{"formula": "BaSrAu2Sn2", "sg": "No. 44", "xc": "PBEsol", "calculated density [g/cm^3]": 8.203, "average distance from each atom to its closest neighbor [Å]": 2.977, "a-axis length [Å]": 4.713, "lattice constant b [Å]": 17.95, "length of lattice vector c [Å]": 8.198, "Ba–neighbour distance averaged over the 12 closest atoms [Å]": 3.542}
{"formula": "(0 1 0) Li3Tl2Br5 surface", "sg": "No. 12", "case": "4.2 Å film", "xc": "HSE06", "average distance from each atom to its closest neighbor [Å]": 2.564, "vertical distance between the film's topmost and bottommost nuclei [Å]": 3.090, "minimum atomic pair distance r_min [Å]": 2.392}